Simulation summary

| Crystal | Case | Functional | Remark | Result |
|---|---|---|---|---|
| m-HfO₂ (001) slab in vacuum (P21/c, 6 cation layers) | clean surface, 2×1 supercell | r²SCAN on r²SCAN+rVV10 geometries | not checked against measurements | γ_surf (mean of both faces) 1.77 J/m²; ΔE vs. bulk monoclinic (P21/c) 484.6 meV per cation; vacuum-level difference ΔE_vac between the two sides (absolute value) 0.00 eV |
| a free-standing (-111) film of 8 cation layers cut from monoclinic (P21/c) Hf0.5Zr0.5O2 | Hf and Zr in alternate planes, in-plane lattice relaxed, with areas as cut, bare | LDA on r²SCAN+rVV10 geometries | not checked against measurements | γ_surf (mean of both faces) 1.27 J/m²; ΔE vs. bulk monoclinic (P21/c) 217.3 meV per cation; vacuum-level difference ΔE_vac between the two sides (absolute value) 0.04 eV |
| substrate-free ZrO₂ film with a thickness of 4 cation layers, cut parallel to the (011) plane of the polar Pca21 crystal | polar c axis, F⁻ adsorption on the positive face and F-for-O substitution on the negative face, 1 of each per 38 Å² surface cell | LDA on r²SCAN+rVV10 geometries | not checked against measurements | γ_surf (mean of both faces, relative to the crystal and free HF and H2O at 0 K) 0.94 J/m²; relative energy ΔE with the bulk m-phase (P21/c) and isolated HF and H₂O at 0 K as reference states 595.1 meV per cation; E(parent bulk) − E(monoclinic P21/c bulk) 40.1 meV per cation; electron potential energy in vacuum outside the positive polar surface minus that outside the negative one 1.67 eV |